First-principles data

formula, symmetry, system, method, remark, formation energy E_f [eV]
hexagonal Ge₃Si₃N₈, P6̄, "neutral Si antisite on the Ge site, 28 atoms per supercell, pure elements as reference", RPBE, doubtful: it includes the strain energy of another functional's geometry, -2.69
cubic copper aluminum sulfide (CuAl₅S₈), F4̄3m, "neutral vacant Al site (6-fold site), 28 atoms per supercell, pure elements as reference", GGA-PBE, -, 4.92
cubic cesium osmium oxide (CsOs₂O₆), Fd3̄m, "neutral vacant Os site, 36 atoms per supercell, pure elements as reference", SevenNet-0 (machine-learned potential), -, 3.43
WSiC2, P63mc, "neutral H interstitial, 32-atom cell, from the pure elements", PET-OMat-S (machine-learned potential), -, -0.14
InAlAsSb, R3m, "neutral In vacancy, 28-atom cell, from the pure elements", GGA-PBE, -, 3.21
trigonal WMoSeTe₃, P3m1, "neutral interstitial Cu, 24 atoms per supercell, pure elements as reference", rVV10, doubtful: it includes the strain energy of another functional's geometry, 1.75
Mg2AlIn, P2/m, "neutral Al-on-Mg antisite (next to 4 Al, 2 In and 6 Mg), 32-atom cell, from the pure elements", LDA, doubtful: it includes the strain energy of another functional's geometry, 0.31
cubic SnSi₇C₈, F4̄3m, "neutral vacant C site (next to 3 Si and 1 Sn), 32 atoms per supercell, pure elements as reference", LDA, -, 2.17
ZrNbO4, P-4m2, "neutral Nb-on-Zr antisite, 24-atom cell, from the pure elements", AM05, doubtful: it includes the strain energy of another functional's geometry, 3.59
orthorhombic ruthenium silicide (Ru₅Si₃), Pbam, "neutral vacant Si site (13-fold site), 32-atom supercell, Si-rich conditions", r²SCAN, -, 3.54
trigonal Al₂PSb, P3m1, "neutral vacant Al site (next to 1 P and 3 Sb), 36 atoms per supercell, pure elements as reference", r²SCAN, doubtful, 2.21
cubic Ag₃AsS₄, P4̄3m, "neutral Ag interstitial, 32 atoms per supercell, pure elements as reference", PET-OMAD-S (machine-learned potential), -, 0.78
tetragonal lanthanum aluminum silicide (LaAlSi), I4₁md, "neutral Si antisite on the Al site, 30 atoms per supercell, pure elements as reference", PET-OMAD-S (machine-learned potential), -, -0.24
TiMoS2Se2, P3m1, "neutral Mo interstitial, 24-atom cell, from the pure elements", LDA, doubtful: it includes the strain energy of another functional's geometry, -1.32
orthorhombic magnesium scandium boride (MgScB₄), Pmmm, "neutral vacant Mg site, 24 atoms per supercell, pure elements as reference", GGA-PBE, doubtful: it includes the strain energy of another functional's geometry, 2.45
rhombohedral hafnium titanium carbide (Hf₃TiC₄), R3̄m, "neutral vacant C site (next to 6 Hf), 32 atoms per supercell, pure elements as reference", GGA-PBE, doubtful: it includes the strain energy of another functional's geometry, 1.44